First-principles data

| formula | system | theory | remark | E_act vs. separately adsorbed reactants [eV] |
|---|---|---|---|---|
| the reaction Al(CH3)2* + RhF6* → Al(CH3)2F* + RhF5* on Rh(111) | - | optB88-vdW//rev-vdW-DF2 | the same calculation in rev-vdW-DF2 missed its lab check; the saddle is only one stage's, and another may be higher; a lower minimum lies just before the saddle; DFT didn't follow the whole path; the top lies below the separated reactants or products | -0.09 |
| reaction Ru(tmm)(CO)3* + O* → Ru(CH2C(CH)CH2)(CO)3* + OH* on Ru(10-11) | tmm: trimethylenemethane | r2SCAN+rVV10//rev-vdW-DF2 | the same calculation in rev-vdW-DF2 missed its lab check | 1.40 |
| reaction Mo(PhEt)2* + O* → Mo(cyclo[C(CHCH3)CHCHCHCHCH])(PhEt)* + OH* on Mo(321) | PhEt: ethylbenzene | optB88-vdW//rev-vdW-DF2 | the same calculation in rev-vdW-DF2 missed its lab check; the barrier may be too low, as DFT didn't follow the whole path | 1.40 |
| the reaction Ir(CH2CHCH2)(CO)3* + O* → Ir(CH2CHCH)(CO)3* + OH* on Ir(111) | - | optB88-vdW//rev-vdW-DF2 | the same calculation in rev-vdW-DF2 missed its lab check; a bond is so stretched that an adsorbate may be little more than its pieces; a ligand is bound by another atom than usual | 1.45 |